Calculated properties

Formula	Space group	System	Theory	Remark	Highest zone-center phonon frequency [cm⁻¹]
NaCl-type hafnium carbide	-	[001]–[110] shear strain: +3%	PBE	without LO-TO splitting	435
beryllium	P6₃/mmc, #194	-	PET-OMAD-S (machine-learned potential)	without LO-TO splitting	701
Ti₃NbCN₃	P4mm, #99	-	SevenNet-l3i5 (machine-learned potential)	without LO-TO splitting	681
KMgAs	P4/nmm, #129	-	PBEsol	without LO-TO splitting	296